## zircon-type HfSiO4, Sb(i) diffusion, path: the lowest for long-range travel along one line, charge +3
r2SCAN meta-GGA results
remark: a rival form or path lies close; it may have changed its form; not checked against measurements
migration barrier at +2% biaxial strain in the (001) plane: 1.831 eV